First-principles data

Formula, System, Theory, Remark, log10 uptake rate on Ru(0001) minus log10 uptake rate on SiO2 at 150 °C, log10 uptake rate on Ru(0001) minus log10 uptake rate on SiO2 at 250 °C
clean Ru(0001) compared with amorphous SiO2 with an OH density of 4.1 nm⁻², "initial uptake of bis(ethylcyclopentadienyl)ruthenium after the inhibitor (dimethylamino)trimethylsilane (100 Pa; a full layer wherever it stays), precursor partial pressure 10 Pa", transition-state theory on optB88-vdW//r²SCAN+rVV10 (no better than guessing on published processes), "r2SCAN+rVV10 missed its lab check on sticking probabilities; first steps on ideal surfaces, not a film's selectivity; one patch of a glass that a learned potential made; the slab has a lower form; this approach missed its lab check on selectivity; uptake on Ru(0001) is rough; uptake on SiO2 may be too high", 43.2, 35.2